We ran PBE on BaNiO3-type BaZrSe3 (at p = 2 GPa) and found that its V/N is 27.7 Å³ per atom.

When RuNiCu (Fmm2) (at 15 GPa) is calculated with PBE, the V/N is 11.8 Å³ per atom.

We ran PBE on Mg3CTe (Pm-3m, cubic) (ε_biax = -0.8% in the (001) plane) and found that its V/N is 18.0 Å³ per atom.

We ran SevenNet-0 (machine-learned potential) on GeSi7C8 (P3m1) and found that its V/N is 10.7 Å³ per atom.

We ran PBE on AgLiCu2Te2 (P-3m1) and found that its V/N is 19.8 Å³ per atom.

We ran PBEsol on CdZn3S3Se (R3m) (-1.5% uniaxial strain along [0001]) and found that its V/N is 21.2 Å³ per atom.

When Cu3Ni (I4/mmm) (-2% uniaxial strain along [100]) is calculated with MEAM (force field), the V/N is 11.5 Å³ per atom.

When LaVGe3 (P63/mmc, hexagonal) is calculated with PBE, the V/N is 19.5 Å³ per atom.